Calculated properties

## Cu1 Dy3 Ge1 S7 (space group P6$_3$, No. 173), T/K = 300
r2SCAN meta-GGA results
lattice thermal conductivity (a): 1.9 W/(m K)
lattice thermal conductivity (b): 1.9 W/(m K)
lattice thermal conductivity (c): 2.1 W/(m K)

## YZnSbO (space group P4/nmm), at 600 K
r2SCAN meta-GGA results
lattice thermal conductivity (a): 1.7 W/(m K)
lattice thermal conductivity (b): 1.7 W/(m K)
lattice thermal conductivity (c): 0.81 W/(m K)

## Mn2 Nb2 O9 Zn2 (space group P$\bar{3}$c1, No. 165), T/K = 300
r²SCAN+U results
lattice thermal conductivity: 2.1 W/(m K)
isotopically pure lattice thermal conductivity: 2.1 W/(m K)
lattice thermal conductivity in 100 nm grains: 1.9 W/(m K)
lattice thermal diffusivity: 0.73 mm²/s
isochoric heat capacity: 2.88 MJ/(m³ K)
heat capacity weighted anharmonic linewidth percent of frequency: 5.0

## Ba$_3$CoTa$_2$O$_9$ (barium cobalt tantalate) (space group P$\bar{3}$m1, No. 164), T/K = 300
r²SCAN+U results
lattice thermal conductivity (a): 5.8 W/(m K)
lattice thermal conductivity (b): 5.8 W/(m K)
lattice thermal conductivity (c): 4.9 W/(m K)